Calculated properties

FeCo2NiB4 (Pm) was studied in PBE, where its DOS within ~0.2 eV of EF equals 0.314 states/eV per atom, its spin polarization ratio near the Fermi energy equals -28.50 % and its maximum local spin moment equals 0.426 μ_B.

TiNbN2 (P3m1) was studied in MACE-MPA-0 (machine-learned potential), where its V/N equals 12 A^3/atom.